Simulation summary

optB88-vdW//rev-vdW-DF2 gives CH₃O* → CH₃* + O* on Ru/Si-terminated RuSi(110) with the CsCl structure (remark: not checked against measurements) a ΔEr (each adsorbed species calculated separately) of -0.11 eV.
LDA gives polar Pca2₁ ZrO₂ containing Ba on 3.12% of cation sites together with compensating O-site vacancies on 1.56% of O sites ((111) film at -3% biaxial strain, one quasi-random Zr31BaO63 cell, single domain, axis 1 the long one and 3 along the polarization as counted from fluorite) (remark: not checked against measurements) an effective piezoelectric coefficient d33,f of a clamped film along the film normal of -4.92 pm/V.
HSE06 (partly with r2SCAN force constants) + T-matrix and Boltzmann transport predicts that a Ge atom occupying an In lattice site (Ge(In)) in rhombohedral ZnInGaO₄ (zinc indium gallium oxide) [R3m, no. 160] (ordered model, charge +1, no free-carrier scattering, 1e20 defects/cm³, averaged over directions) (remark: the same calculation in r2SCAN missed its lab check on dopants that give free carriers; the defect's scattering is probably a little low; the real, disordered material conducts heat much less well) has a κL (300 K, defect IFC perturbation only) of 24.0 W/mK.
transition-state theory on r2SCAN+rVV10 predicts that trichloro(cyclopentadienyl)hafnium adsorbed on a full inhibitor layer of (dimethylamino)trimethylsilane (bound by SiMe3(NMe2) + H* → SiC3H9* + C2H7N; 2.8 per nm²), less one molecule per cell, on a-SiO₂ with an OH site density of 4.1 sites/nm² (1.45 nm² cell, gas at 10 Pa) (remark: not checked against measurements; one patch of a glass that a learned potential made; the slab has a lower form; with estimated vibrations) has a log10 of the equilibrium fractional coverage by the intact molecule at 250 °C, ignoring reactions of -7.6.